First-principles data

Crystal	Symmetry	System	Method	Remark	Result
WNi2	#191	-	HSE	-	density of states within about 0.2 eV of the Fermi level 0.442 states/eV per atom; mean Fermi velocity 7.563 10⁵ m/s
Ru3RhAu4	#21	-	GGA-PBEsol	-	longitudinal speed of sound in a polycrystal 4.647 km/s; transverse speed of sound in a polycrystal 2.229 km/s; elastic Debye temperature 302.2 K
CdSnSSe	#166	on the lattice of PbSnSSe	PET-MAD-S 1.6 (machine-learned potential)	without LO-TO splitting	top optical phonon 195 cm-1
LiAgAl2Te3Se	#8	-	GGA-PBEsol	-	longitudinal speed of sound in a polycrystal 3.627 km/s; transverse speed of sound in a polycrystal 1.809 km/s; elastic Debye temperature 199.7 K
Ag2CdGeS4	#82	+2.25% biaxial strain in the (001) plane, other dimensions held	HSE	without LO-TO splitting	top optical phonon 359 cm-1
MgGa2SnN4	#121	-	PET-OMAD-S+D3(BJ) (machine-learned potential)	-	energy of formation -0.58 eV/atom
chalcopyrite AuInTe2	-	-	PET-MAD-S 1.6 (machine-learned potential)	-	volume 33.3 Å³/atom
Ta2Nb3W	Cm	-	HSE	-	volume 17.6 Å³/atom